Simulation summary

the mean of r2SCAN and BEEF-vdW gives O2 on 1 ML Co/Cu(111) with 3/8 ML coadsorbed oxygen (distant from the pair) an activation barrier for dissociation of O2 of 0.00 eV, an energy change on dissociative chemisorption of O2 of -3.43 eV and a work function prior to adsorption of O2 of 6.07 eV.

the mean of r2SCAN and BEEF-vdW predicts that O2 with 3/4 ML coadsorbed O on a single-layer Rh film on Ir(111) has an activation barrier for dissociation of O2 of 1.17 eV, an energy change on dissociative chemisorption of O2 of -1.56 eV and a work function prior to adsorption of O2 of 6.73 eV.

BEEF-vdW (Quantum ESPRESSO, free layers: 2, k points: 12, layers: 4) predicts that O2 with 3/4 ML coadsorbed O on a single-layer Rh film on Pt(111) has an activation barrier for dissociation of O2 of 0.60 eV, an energy change on dissociative chemisorption of O2 of -2.61 eV and a work function prior to adsorption of O2 of 6.77 eV.

r2SCAN (our DFT code, free layers: 3, k points: 12, layers: 6) gives O2/Mo(110) (θO = 1/4 ML) an activation barrier for dissociation of O2 of 0.00 eV, an energy change on dissociative chemisorption of O2 of -7.89 eV and a work function prior to adsorption of O2 of 4.68 eV.